First-principles data

According to r²SCAN, YScGe2 in Amm2 has a transport spin polarization (negative if minority spins dominate) of 0.0 %, a smallest principal plasma frequency of 2.07 eV, a largest principal plasma frequency of 5.58 eV, an electron mean free path–resistivity product λρ_0 of 17.4 10⁻¹⁶ Ω m², a resistivity scaling figure of merit ρλ (best axis) of 8.0 10⁻¹⁶ Ω m² and a resistivity × electron MFP, worst axis of 62.1 10⁻¹⁶ Ω m².